Simulation summary

compound & space group & case & theory & remark & result \\
\hline
FePd5Au2 & I4/mmm & Cr substituting for Fe, 1 in 4 & HSE06 & doubtful: the cells may be in different spin or electronic states, so their differences needn't come from the stated change & net spin moment of the cell 0.689 μB \\
stannite Cu$_{2}$ZnGeSe$_{4}$ & I$\bar{4}$2m & Ir atom occupying a Cu lattice site, 1/8 substitution & HSE06 & doubtful & net spin moment of the cell 2 μB; largest spin moment on one atom 1.028 μB \\
NpAsSe & P4/nmm & neutral Np vacancy, 24-atom cell & HSE06 & - & net spin moment of the cell 24.66 μB; largest spin moment on one atom 3.518 μB \\
InAlO$_{2}$ & R$\bar{3}$m & neutral In-site vacancy, 28 atoms per supercell & AM05 & doubtful & net spin moment of the cell 0.044 μB; largest spin moment on one atom 0.004 μB \\
MgMnC$_{2}$O$_{6}$ & R$\bar{3}$ & Fe atom occupying a Mn lattice site, 1/4 substitution & TASK & - & net spin moment of the cell 19 μB; largest spin moment on one atom 4.669 μB \\
Al5 Ga1 In1 P7 & R3m & neutral phosphorus vacancy defect (site 5 of 7), 42-atom simulation cell & LDA & doubtful & net spin moment of the cell 0.126 μB; largest spin moment on one atom 0.008 μB \\
BiSeO & I4/mmm & P atom occupying a Se lattice site, 1/10 substitution & r²SCAN & - & net spin moment of the cell 1 μB; largest spin moment on one atom 0.183 μB \\
Ni$_{2}$InTaO$_{6}$ & R3 & Se atom occupying an O lattice site (site 1 of 2), 1/24 substitution & LDA+U & - & net spin moment of the cell 0.000 μB; largest spin moment on one atom 1.742 μB \\